DFT results

Within PBEsol, Zr$_{3}$Pt$_{2}$Si$_{4}$ (C2/m) ((010)-plane biaxial strain: +1.5%) is found to have a reflectance (589 nm) of 53.17 %, a n(589 nm) of 3.387, an absorption index k at 589 nm of 3.112, a n(193 nm) of 1.987 and an absorption index k at 193 nm of 2.457. TiPtS$_{4}$ (I4$_{1}$md) was studied in HSE06, where its calculated E$_{g}$ equals 0.00 eV.